Calculated properties

* bare W(110) vs. amorphous Si3N4, NH2 and NH densities 4.3 and 4.3 nm⁻², initial uptake of Mo(C6H6)2 after the inhibitor acetylacetone (enol) (100 Pa; a full layer wherever it stays), precursor partial pressure 10 Pa: transition-state theory on optB88-vdW//r2SCAN+rVV10 (no better than guessing on published processes) (remark: r2SCAN+rVV10 missed its lab check on sticking probabilities; first steps on ideal surfaces, not a film's selectivity; one patch of a glass that a learned potential made; the slab has a lower form; this approach missed its lab check on selectivity; uptake on Si3N4 may be too low; uptake on W(110) is rough) log10 of the uptake selectivity for W(110) over Si3N4 (ratio of rates) at 150 °C -5.4, log10 of the uptake selectivity for W(110) over Si3N4 (ratio of rates) at 250 °C -4.6, log10 of the uptake selectivity for W(110) over Si3N4 (ratio of rates) at 350 °C -4.0